{"compound": "amorphous HfO2 with 6.7 OH per nm²", "system": "tetrakis(tert-butoxo)hafnium adsorbed on a full inhibitor layer of aniline (bound by aniline + OH* → C6H6N* + H2O; 4.2 per nm²), less one molecule per cell,, 1.19 nm² cell", "method": "ωB97M-V//r²SCAN+rVV10", "remark": "not checked against measurements; crowded by its periodic images; one patch of a glass that a learned potential made", "adsorption energy for molecular (undissociated) adsorption, negative if favorable [eV]": -1.40}
{"compound": "clean (110) surface of molybdenum", "system": "tetrakis(dimethylamido)molybdenum adsorbed on a full inhibitor layer of acetylacetone (enol) (bound by Hacac → C5H7O2* + ½ H2; 3.3 per nm²), simulation cell cross-section 1.54 nm²", "method": "optB88-vdW//r²SCAN+rVV10", "remark": "not checked against measurements", "adsorption energy for molecular (undissociated) adsorption, negative if favorable [eV]": -0.89}
{"compound": "a-SiO2 with an OH site density of 4.1 sites/nm²", "system": "bis(ethylbenzene)molybdenum adsorbed on a full inhibitor layer of (dimethylamino)trimethylsilane (bound by SiMe3(NMe2) + H* → SiC3H9* + C2H7N; 2.8 per nm²), less one molecule per cell,, simulation cell cross-section 1.45 nm²", "method": "r²SCAN+rVV10", "remark": "not checked against measurements; one patch of a glass that a learned potential made; the slab has a lower form", "adsorption energy for molecular (undissociated) adsorption, negative if favorable [eV]": -0.87}
{"compound": "amorphous MoO3 slab with a surface OH density of 4.1 per nm², modeling the native oxide on molybdenum", "system": "MoO2Cl2 adsorbed on a full inhibitor layer of butanethiol (bound by BuSH + OH* → C4H9S* + H2O; 4.1 per nm²), less one molecule per cell,, simulation cell cross-section 1.46 nm²", "method": "optB88-vdW//r²SCAN+rVV10", "remark": "not checked against measurements; one patch of a glass that a learned potential made", "adsorption energy for molecular (undissociated) adsorption, negative if favorable [eV]": -1.07}
{"compound": "amorphous Si3N4 with 4.3 NH2 and 4.3 NH per nm²", "system": "tetrakis(dimethylamido)hafnium adsorbed on a full inhibitor layer of CF3COOH (bound by CF3COOH + NH2* → C2O2F3* + NH3; 3.4 per nm²), 1.16 nm² cell", "method": "optB88-vdW//r²SCAN+rVV10", "remark": "not checked against measurements; one patch of a glass that a learned potential made; the slab has a lower form", "adsorption energy for molecular (undissociated) adsorption, negative if favorable [eV]": -1.11}
{"compound": "clean C54-TiSi2(001)", "system": "MoO2Cl2 adsorbed on a full inhibitor layer of butanethiol (bound by BuSH → C4H9S* + H*; 5.1 per nm²), simulation cell cross-section 1.57 nm²", "method": "r²SCAN+rVV10", "remark": "not checked against measurements; the slab has a lower form", "adsorption energy for molecular (undissociated) adsorption, negative if favorable [eV]": -0.68}
{"compound": "bare Cu(111)", "system": "dichlorobis(cyclopentadienyl)hafnium adsorbed on a full inhibitor layer of butanethiol (bound by BuSH → C4H9S* + ½ H2; 6.1 per nm²), 1.48 nm² cell", "method": "r²SCAN+rVV10", "remark": "not checked against measurements", "adsorption energy for molecular (undissociated) adsorption, negative if favorable [eV]": -0.45}
{"compound": "clean (100) surface of TiN", "system": "bis(tert-butylimido)bis(dimethylamido)molybdenum adsorbed on a full inhibitor layer of butanethiol (bound by BuSH → C4H9S* + ½ H2; 5.6 per nm²), less one molecule per cell,, simulation cell cross-section 1.78 nm²", "method": "optB88-vdW//r²SCAN+rVV10", "remark": "not checked against measurements; its electronic state is in doubt; the reference layer relaxed to a lower form", "adsorption energy for molecular (undissociated) adsorption, negative if favorable [eV]": -0.99}
{"compound": "a-Al2O3 with an OH site density of 7.2 sites/nm²", "system": "bis(tert-butylimido)bis(dimethylamido)molybdenum adsorbed on a full inhibitor layer of (dimethylamino)trimethylsilane (bound by SiMe3(NMe2) + H* → SiC3H9* + C2H7N; 2.7 per nm²), simulation cell cross-section 1.11 nm²", "method": "optB88-vdW//r²SCAN+rVV10", "remark": "not checked against measurements; crowded by its periodic images; one patch of a glass that a learned potential made; the slab has a lower form", "adsorption energy for molecular (undissociated) adsorption, negative if favorable [eV]": -1.29}
{"compound": "AlN(0001) with 0.75 ML NH2 + 0.25 ML NH3 on the surface Al atoms", "system": "MoOCl4 adsorbed, simulation cell cross-section 1.00 nm²", "method": "HSE06-D3(BJ)//r²SCAN+rVV10", "remark": "not checked against measurements; an electron probably moves on adsorption; its electronic state is in doubt; the adsorbed molecule is an ion; the polar slab has an unscreened field", "adsorption energy for molecular (undissociated) adsorption, negative if favorable [eV]": -0.74}
{"compound": "H/Si(110) (1 H on each first-layer Si)", "system": "B2H6 adsorbed, simulation cell cross-section 1.25 nm²", "method": "rev-vdW-DF2//r²SCAN+rVV10", "remark": "not checked against measurements", "adsorption energy for molecular (undissociated) adsorption, negative if favorable [eV]": -0.20}
{"compound": "clean (0001) surface of ruthenium", "system": "methoxo(methyl)bis(methylcyclopentadienyl)hafnium adsorbed on a full inhibitor layer of aniline (bound by aniline → C6H6N* + ½ H2; 1.9 per nm²), less one molecule per cell,, simulation cell cross-section 1.57 nm²", "method": "rev-vdW-DF2//r²SCAN+rVV10", "remark": "not checked against measurements", "adsorption energy for molecular (undissociated) adsorption, negative if favorable [eV]": -1.39}